| compound | space group | theory | result | expt. |
|---|---|---|---|---|
| La2CrN3 | C2/c | r²SCAN | minimum Cr–N interatomic distance 1.83 angstrom; minimum La–N interatomic distance 2.52 angstrom | - |
| tetragonal Y2NbRu5B2 | P4/mbm | r²SCAN | optical absorption per unit volume of a small spherical particle in water between 400 and 700 nm 8.9 μm²/μm³; optical absorption per unit volume of a small spherical particle in water between 700 and 1350 nm 6.2 μm²/μm³ | - |
| Rb3P11 | Pbcn | r2SCAN+rVV10 | atomic volume 29 Å³/atom | - |
| VMo3Cr4 | Pmmm | r²SCAN | atomic volume 13 Å³/atom | - |
| monoclinic Ca2VF8 | C2/m | r2SCAN+U | total magnetic moment per atom 0.1 μ_B/atom | - |
| C19H15O2P | P-1 | r2SCAN+rVV10 shifted to the HSE06 gap | static refractive index n(0) 1.84; electronic contribution to the dielectric constant 3.40; refractive index at 589 nm 1.91; optical anisotropy Δn in the long-wavelength limit 0.143; refractive-index anisotropy at 589 nm 0.169; ν_d 17 | - |
| ZnS | P63mc | r²SCAN | in-plane (ab) electron effective mass 0.21 m₀; electron effective mass along the c axis 0.19 m₀ | ZnS (wurtzite, P63mc): electron mass 0.28 m_e (in the basal plane), electron mass 0.28 m_e (along c) |
| orthorhombic LiLa4AuO8 | Cmmm | r²SCAN | K_0 124 GPa | - |